Computed values

We ran r2SCAN+rVV10//rev-vdW-DF2 on the fragmentation of surface-bound MoO(NH3)Cl2 into surface-bound MoOCl2 and NH3 on the (001) face of beta-Mo2N terminated by molybdenum and nitrogen (remark: the same calculation in rev-vdW-DF2 missed its lab check) and found that its activation energy from the adsorbed reactant is 0.62 eV.
When CH3C(C)O(ads) → CH2C(C)O(ads) + H(ads) on the Mo(110) surface is calculated with RPBE//rev-vdW-DF2, the activation energy from the adsorbed reactant is 0.74 eV.
We ran rev-vdW-DF2 on CF2(ads) → CF(ads) + F(ads) on the Ru(0001) surface (remark: this method missed its lab check) and found that its activation energy from the adsorbed reactant is 0.08 eV.
We ran RPBE//rev-vdW-DF2 on the decomposition of Ta(N(CH3)2)4* to Ta(N(CH3)2)3* and N(CH3)2* on the silicon-terminated (10-12) surface of TaSi2 and found that its activation energy from the adsorbed reactant is 0.66 eV.
When the bond-breaking step that turns adsorbed AlH2 into adsorbed AlH plus hydrogen adatom on Al/Ir-terminated IrAl(110) is calculated with RPBE//rev-vdW-DF2 (remark: a bond is so stretched that an adsorbate may be little more than its pieces), the activation energy from the adsorbed reactant is 0.17 eV.
When the reaction SiClN(C(CH3)(NCH(CH3)2))(CH(CH3)2)* → SiN(C(CH3)(NCH(CH3)2))(CH(CH3)2)* + Cl* on Co/Si-terminated CoSi(100) is calculated with r2SCAN+rVV10//rev-vdW-DF2 (remark: the same calculation in rev-vdW-DF2 missed its lab check; the slab's lower magnetic state isn't used), the activation energy from the adsorbed reactant is 0.39 eV.
When the reaction Rh(acac)(CO)2* → Rh(CH3C(O)CHC(CH2)O)(CO)2* + H* on Rh(111) precovered with 1.3 acac per nm² (1.57 nm² cell, acac: acetylacetonate) is calculated with r2SCAN+rVV10//rev-vdW-DF2 (remark: the same calculation in rev-vdW-DF2 missed its lab check on clean surfaces' barriers; the slab's lower magnetic state isn't used), the activation energy from the adsorbed reactant is 0.44 eV, the transition-state level on the energy profile, with the gas-phase reactant as zero is -3.45 eV and the ΔΔE_TS (covered − clean, each vs. gas phase) is 0.17 eV.
We ran rev-vdW-DF2 on the elementary step RuCl2* → RuCl* + Cl* on the Ru/Si-terminated (110) surface of RuSi in the CsCl structure type (remark: this method missed its lab check) and found that its activation energy from the adsorbed reactant is 0.93 eV.
We ran rev-vdW-DF2 on the reaction Hf(HN(CH3)2)(N(CH3)2)2(NH)* → Hf(N(CH3)2)2(NH)* + HN(CH3)2* on Hf/N-terminated HfN(100) (remark: this method missed its lab check; the program warned about an electronic state) and found that its activation energy from the adsorbed reactant is 1.09 eV.
When the reaction Ru(dmbd)(CO)* → Ru(CO)* + dmbd* on Al-terminated RuAl(100) (dmbd: 2,3-dimethylbutadiene) is calculated with r2SCAN+rVV10//rev-vdW-DF2 (remark: the same calculation in rev-vdW-DF2 missed its lab check; a much lower path may exist; only an estimate, as no saddle converged), the activation energy from the adsorbed reactant is 1.85 eV.
We ran r2SCAN+rVV10//rev-vdW-DF2 on Al–I bond cleavage in Al(N(CH3)2)3I* to give Al(N(CH3)2)3* and I* on the Al-terminated (110) surface of Al3Ta (remark: the same calculation in rev-vdW-DF2 missed its lab check) and found that its activation energy from the adsorbed reactant is 0.64 eV.
When CH3O(ads) → CH3(ads) + O(ads) on the Pt(111) surface is calculated with r2SCAN+rVV10//rev-vdW-DF2 (remark: the same calculation in rev-vdW-DF2 missed its lab check), the activation energy from the adsorbed reactant is 1.49 eV.
When the reaction SiI2CH2CHCH2* → SiICH2CHCH2* + I* on Ni/Si-terminated NiSi(111) is calculated with optB88-vdW//rev-vdW-DF2 (remark: the same calculation in rev-vdW-DF2 missed its lab check), the activation energy from the adsorbed reactant is 0.10 eV.
When the reaction Si2H6* → 2 SiH3* on Si-terminated NiSi2(111) precovered with 3.3 acac per nm² (1.54 nm² cell, acac: acetylacetonate) is calculated with r2SCAN+rVV10//rev-vdW-DF2 (remark: the same calculation in rev-vdW-DF2 missed its lab check on clean surfaces' barriers), the activation energy from the adsorbed reactant is 1.39 eV, the reverse barrier height, E_b,rev, from products at infinite separation on the surface is 2.22 eV and the transition-state level on the energy profile, with the gas-phase reactant as zero is 1.10 eV.
We ran r2SCAN+rVV10//rev-vdW-DF2 on the reaction MoOCl3* → MoCl3* + O* on Si-terminated hexagonal MoSi2(10-11) (remark: the same calculation in rev-vdW-DF2 missed its lab check; the surface itself rearranges) and found that its activation energy from the adsorbed reactant is 0.62 eV and its transition-state level on the energy profile, with the gas-phase reactant as zero is -2.64 eV.
When the reaction RhCl* → Rh* + Cl* on Al/Rh-terminated RhAl(110) is calculated with rev-vdW-DF2 (remark: this method missed its lab check), the activation energy from the adsorbed reactant is 0.11 eV.
We ran optB88-vdW//rev-vdW-DF2 on the reaction W((CH3)3CN)2(N(CH3)2)* → W((CH3)3CN)(N(CH3)2)* + (CH3)3CN* on W(110) (remark: the same calculation in rev-vdW-DF2 missed its lab check) and found that its activation energy from the adsorbed reactant is 1.10 eV.
We ran optB88-vdW//rev-vdW-DF2 on the elementary step Al(CH3CH(CH2)CH3)(CH2CHCH2)* ⟶ Al(CH2CHCH2)* + CH3CH(CH2)CH3* on Al/Co-terminated CoAl(110) (remark: the same calculation in rev-vdW-DF2 missed its lab check) and found that its activation energy from the adsorbed reactant is 1.17 eV.
We ran RPBE//rev-vdW-DF2 on the reaction SiH4* → SiH3* + H* on Si-terminated C54-TiSi2(111) precovered with 17.6 Ti per nm² (1.36 nm² cell) (remark: an adsorbed state may be short-lived; it may split as it lands; the program warned about an electronic state; the saddle is mainly another motion than the bond's breaking) and found that its activation energy from the adsorbed reactant is 0.06 eV.
We ran RPBE//rev-vdW-DF2 on the reaction Hdmap* → dmap* + H* on Al-terminated θ-CuAl2(001) (Hdmap: 1-dimethylamino-2-propanol, dmap: 1-dimethylamino-2-propoxide) and found that its activation energy from the adsorbed reactant is 0.30 eV and its transition-state level on the energy profile, with the gas-phase reactant as zero is 0.21 eV.
When the reaction Al(acac)(CH3)* → Al(CH3)* + acac* on Co(0001) (acac: acetylacetonate) is calculated with optB88-vdW//rev-vdW-DF2 (remark: the same calculation in rev-vdW-DF2 missed its lab check), the activation energy from the adsorbed reactant is 1.05 eV.
We ran optB88-vdW//rev-vdW-DF2 on the reaction CH* → C* + H* on Si-terminated tetragonal WSi2(112) (remark: the same calculation in rev-vdW-DF2 missed its lab check; the surface itself rearranges) and found that its activation energy from the adsorbed reactant is 1.91 eV.
We ran RPBE//rev-vdW-DF2 on SiH2F2_ad → SiHF2_ad + H_ad on δ-Ni2Si (100) (Ni-terminated, axes b < a < c) (remark: it probably has a faster way to split) and found that its activation energy from the adsorbed reactant is 0.03 eV and its transition-state level on the energy profile, with the gas-phase reactant as zero is -1.12 eV.
When Ti(CH3C(CH2)CH3)Br3* dissociation to TiBr3* and CH3C(CH2)CH3* on Al-terminated Al3Ti(110) is calculated with r2SCAN+rVV10//rev-vdW-DF2 (remark: the same calculation in rev-vdW-DF2 missed its lab check; may include the slab's own magnetism), the activation energy from the adsorbed reactant is 0.44 eV.
When loss of one Cl atom from adsorbed SiCl3 to the surface, forming SiCl2* and Cl*, on Si-terminated Mo3Si(110) is calculated with optB88-vdW//rev-vdW-DF2 (remark: the same calculation in rev-vdW-DF2 missed its lab check), the activation energy from the adsorbed reactant is 0.35 eV.
We ran r2SCAN+rVV10//rev-vdW-DF2 on the reaction RhH(PF3)4* → RhH(PF3)3* + PF3* on Si-terminated MnP-type RhSi(011) (axes b < a < c) precovered with 5.1 I per nm² (1.58 nm² cell) (remark: the same calculation in rev-vdW-DF2 missed its lab check on clean surfaces' barriers; the layer rearranges into a higher form than its reference, and a lower one may exist; the search may have missed a lower arrangement of the layer) and found that its activation energy from the adsorbed reactant is 0.98 eV and its transition-state level on the energy profile, with the gas-phase reactant as zero is 0.46 eV.
We ran optB88-vdW//rev-vdW-DF2 on the reaction NHNH* → 2 NH* on N-terminated ε-TaN(10-11) (remark: the same calculation in rev-vdW-DF2 missed its lab check) and found that its activation energy from the adsorbed reactant is 0.86 eV and its transition-state level on the energy profile, with the gas-phase reactant as zero is -3.70 eV.
When the bond-breaking step that turns adsorbed CH3 into adsorbed CH2 plus hydrogen adatom on Al/Sc-terminated Al3Sc(111) is calculated with rev-vdW-DF2 (remark: this method missed its lab check), the activation energy from the adsorbed reactant is 0.99 eV.
We ran optB88-vdW//rev-vdW-DF2 on the reaction Ti(N(CH3)2)2(NH2)Cl* → Ti(N(CH3)2)2(NH)Cl* + H* on N/Ti-terminated TiN(100) (remark: the same calculation in rev-vdW-DF2 missed its lab check) and found that its activation energy from the adsorbed reactant is 1.22 eV.